formula & symmetry & case & theory & surface energy per unit area [J m-2] \\
\hline
Ti$_2$BN(0001) slab & R$\bar{3}$m, rhombohedral & - & r2SCAN & 2.6 \\
Ta2C & P3m1 & (10-14) surface & r2SCAN & 2.9 \\
Ga2Nb5O10 & Amm2 & (100) surface & r2SCAN & 0.1 \\
OsNiTa$_6$(221) slab & Pm$\bar{3}$, cubic & no spin & r2SCAN & 3.0 \\
Hf$_3$GeSi$_5$(031) slab & F222, orthorhombic & - & r2SCAN & 1.7 \\
CdHgCaF$_6$(10$\bar{1}$0) slab & P$\bar{6}$, hexagonal & - & r²SCAN+rVV10 & 0.7 \\
HfCuRbS$_3$(011) slab & Cmcm, orthorhombic & - & r2SCAN & 0.5 \\
Al$_3$Co$_5$(221) slab & Cmmm, orthorhombic & - & r2SCAN & 2.3 \\
magnesium molybdate(011) slab & P$\bar{1}$, triclinic & - & r²SCAN+rVV10 & 0.6 \\
AlKSi(001) slab & P4/nmm, tetragonal & - & r2SCAN & 0.1 \\
Sc5Se6S2 & Immm & (001) surface & r²SCAN+rVV10 & 0.5 \\
Ga$_3$Tl$_2$Li$_3$K$_4$F$_{18}$(11$\bar{2}$0) slab & P$\bar{3}$m1, trigonal & - & r2SCAN & 0.4 \\
In$_2$Zn$_5$Cu$_4$Ca(211) slab & P4/mbm, tetragonal & - & r2SCAN & 1.2 \\
V3RuSi8 & P4/mmm & (100) surface & LDA & 2.1 \\
PdCoFe$_6$(110) slab & P4/mmm, tetragonal & - & r2SCAN & 2.3 \\
V$_2$Gd$_2$O$_2$Se$_3$(20$\bar{1}$) slab & C2/m, monoclinic & - & r2SCAN & 0.8 \\
zircon-type NbBO$_4$(101) slab & - & - & r2SCAN & 0.9 \\
ZnPt$_6$Sc(112) slab & P4/mmm, tetragonal & - & r2SCAN & 1.8 \\
Th$_2$GeTe(10$\bar{1}$4) slab & R$\bar{3}$m, rhombohedral & - & PBEsol & 0.8 \\
Zn8Ti12N9 & P-3 & (0001) surface & r2SCAN & 0.7 \\
Cu$_2$Ni$_3$Mg(11$\bar{2}$6) slab & R3m, rhombohedral & - & r2SCAN & 1.8 \\
Mg$_3$Te$_2$Se(33$\bar{1}$) slab & Cc, monoclinic & - & r²SCAN+rVV10 & 0.5 \\
titanium monoxide(310) slab & Pm$\bar{3}$m, cubic & - & r2SCAN & 1.5 \\
In$_4$SbAsP$_2$(230) slab & Pc, monoclinic & - & r²SCAN+rVV10 & 0.6 \\